First-principles data

(100) LaZnAs$_2$ surface [#129], thickness t = 6.1 Å | HSE06 (remark: doubtful: it includes the strain energy of another functional's geometry) | surface energy: 0.71 J/m2
MgLa$_3$AlS$_7$ [#173] | HSE06 | calculated widest gap near the Fermi level: 3.361 eV | calculated gap between filled and empty levels: 3.361 eV
Sr$_6$MgAg [#139] | PBEsol | elastic constant C33: 24.71 GPa | elastic constant C44: 13.96 GPa | Poisson's ratio (Hill average): 0.238 | longitudinal speed of sound in a polycrystal: 3.069 km/s | transverse speed of sound in a polycrystal: 1.800 km/s | elastic Debye temperature: 171.6 K
(010) Ge$_4$S$_2$SeTe surface [#11], thickness t = 3.9 Å | r2SCAN | electron affinity: 3.97 eV